Within B2GP-PLYP-D3(BJ)//ωB97X-D3(BJ), the dissociative attachment process e + SnCl₂(OH₂) → Cl⁻ + SnCl(OH₂) in the gas phase (remark: not checked against measurements) is found to have a reaction threshold energy from thermochemistry at 0 K of 0.63 eV.

Within r2SCAN on r2SCAN+rVV10 geometries, a free-standing HfO₂ slab (parent phase: polar orthorhombic Pca21, orientation: (010), cation layers: 6) (polar axis [001], H₂O-covered surfaces (3 H₂O/26 Å² each)) (remark: the same calculation in r2SCAN+rVV10 missed its lab check) is found to have an E_surf (mean of both faces, relative to the crystal and free H2O at 0 K) of -0.5 J m⁻² and an adsorption energy per H₂O relative to the bare film (negative if favorable) of -1.427 eV.

Within RPBE on rescaled rev-vdW-DF2 geometries, a single Mg dopant replacing a host atom 0.7 Å under the Ru(101̄0) surface (remark: the same calculation in rev-vdW-DF2 missed its lab check on pure metals) is found to have a reaction energy ΔE for host + Mg(s) → Mg-substituted host + Ru(s) of -0.39 eV and a solute segregation energy (zero at the corresponding site 4.6 Å deep, negative where this site is more stable) of -1.00 eV.

Within r2SCAN with semicore states, an O atom (bonded to 1 In, 2 Ga and 1 Zn at 1.86 to 2.39 Å) in a-In–Ga–Zn–O with cation ratio In:Ga:Zn = 1:1:2 (undefected host, quenched structure no. 1) (remark: such values missed their lab check; a learned potential made the glass) is found to have a C_Q (e²qQ/h) of ¹⁷O of -2.72 MHz.

the bond scission of adsorbed AlH₂ that gives AlH* and H* on platinum (111) was studied in harmonic transition-state theory on r2SCAN+rVV10//rev-vdW-DF2 (remark: the same calculation in rev-vdW-DF2 missed its lab check on barriers; a bond is so stretched that an adsorbate may be little more than its pieces), where its log10(k1/s⁻¹), forward step, T = 200 °C equals 12.4, its log10(k1/s⁻¹), forward step, T = 300 °C equals 12.5 and its log10(k1/s⁻¹), forward step, T = 400 °C equals 12.6.

Ti at the Cu(111)/TaN(0001) coincidence interface with Ta-terminated WC-type TaN (one solute atom per 0.66 nm², with TaN strained -0.6% and -0.6% to fit a 4:3 surface-cell match at 30° rotation) was studied in r²SCAN (remark: not checked against measurements; an idealized interface, with no sites tried inside the TaN), where its solute binding energy at the most stable site relative to a substitutional site in bulk Cu, negative if bound equals -0.35 eV.

interstitial C at the asymmetric 33.6° grain boundary (-2 -13 5)/(-3 -3 2) (Σ33) in bcc Mo (site ranked 56 of 76 from the most stable by a learned potential, 0.72 solute atoms per nm²) was studied in r2SCAN + Landauer transport (remark: this method missed its lab check on pure metals' clean boundaries), where its increase in resistance-area product over the clean boundary equals 0.037 fΩ m², its ASR (area-specific resistance) equals 0.875 fΩ m², its R̄ (incident from (2̄ 1̄3 5) grain) equals 51.9 %, its R̄ (incident from (3̄ 3̄ 2) grain) equals 51.2 % and its areal Landauer conductance equals 0.5886 ×10¹⁵ S/m².

Within PBEsol at r2SCAN's lattice, interstitial Si in β-silicon nitride (charge state -1, Cs symmetry) is found to have a Si-N bond distance at the defect site of 2.098 Å.